- Sr2TeI2 [P-3m1]: MS1 m_e* 0.54 m_0
- CdSiN2 [I-42d], at 20 GPa: r²SCAN+D3(BJ)-ATM low-frequency dielectric constant 10